At the HSE06 ΔSCF on r2SCAN+rVV10 geometries level, a Si atom (bonded to N and 3 C) of intact adsorbed SiMe3(NMe2) on α-cristobalite SiO2(101) with 4.9 F per nm² (coverage 0.61 per nm²) (remark: not checked against measurements) shows a Si 2p3/2 CLS (reference: Si bonded to N and 3 C in SiMe3(NMe2) vapor) of 1.34 eV.